DFT results

We ran harmonic transition-state theory on rev-vdW-DF2 on the H-transfer step from adsorbed AlH3I to the Cu(111) surface, AlH3I* → AlH2I* + H* (remark: this method missed its lab check on barriers; the path may not begin at the reactant's pose; the saddle is mainly another motion than the bond's breaking) and found that its log10 of the reverse rate constant in s⁻¹ at 300 °C, per site at unit coverages is 10.5.